DFT results

According to DD-r²SCANH with spin-orbit coupling, Ag3Ge5P6 (I-43m, No. 217) has a smallest vertical gap relative to the band gap Eg, both from DD-r2SCANH of 0.05 eV.
According to HSE06, as a correction to r²SCAN+rVV10, a (100)-oriented BaSr15O16 surface (Im-3m, No. 229) has an ionization energy I from DFT-HSE06 of 4.41 eV and a hybrid-functional (HSE06) electron affinity at the most stable facet of -0.13 eV.
At the r²SCAN+rVV10 level, the (102) surface of CuAlTeS (I212121) shows a surface energy per unit area of 0.57 J/m^2.
According to GGA-PBEsol, Ti4BN2 (Cmcm) has a B0 of 236 GPa.
At the r²SCAN level, Ra2NiScPO3 (P4/nmm, No. 129) shows a formation energy from the elements of -2.47 eV/atom.
According to RPBE, the (111) facet of auricupride (Cu3Au) has a workfunction of 4.68 eV.
According to r²SCAN, the (100) surface of Ag2HgGeS4 (Pc) has a surface energy per unit area of 0.33 J/m^2.
At the r²SCAN level, the (100) surface of cubic SrVO3 (Pm-3m) shows a r2SCAN-calculated energy of nondissociative adsorption of NH3 of -1.09 eV.
At the r²SCAN+rVV10 level, SrLa2O4 (Fd-3m) shows an elastic shear modulus of 32 GPa and a tensile modulus of 85 GPa.
According to r²SCAN, NaGaTe2 (I-42d) has a net spin moment of 0.00 μB/atom.
At the r²SCAN level, Mg4CuIn3 (P4/mmm, No. 123) shows a theoretical energy band gap of 0.00 eV.
According to r²SCAN, La7YNb24O72 (Cm, No. 8) has a formation energy from the elements of -3.11 eV/atom.
According to r²SCAN, against HSE06's band edges, vanadium substituting for niobium in Ca2Nb2O7 (P2_1, No. 4) has a defect donor level below the conduction band edge of 3.41 eV, an acceptor energy level EA measured from the top of the valence band of 3.58 eV, a depth ΔE of the deepest defect level from the closer of Ec and Ev of 1.20 eV, a defect PL peak position of 1.75 eV and a classical capture barrier height in the configuration coordinate diagram of 0.45 eV.
At the r²SCAN, against HSE06's band edges level, an interstitial zinc atom (Zn_i) in InAlP2 (P-4m2, No. 115) shows a defect donor level below the conduction band edge of 0.43 eV and a depth ΔE of the deepest defect level from the closer of Ec and Ev of 0.73 eV.
According to GGA-PBEsol, a (301)-oriented NaRh4As12 surface (Im-3, No. 204) has a surface energy per unit area of 1.15 J/m^2.
According to the RPA on formation and cohesion (on r²SCAN's orbitals), MgNi (Pm-3m, No. 221) has an energy of formation from the elements within the RPA of -0.12 eV/atom and an E_coh (RPA) of 2.93 eV/atom.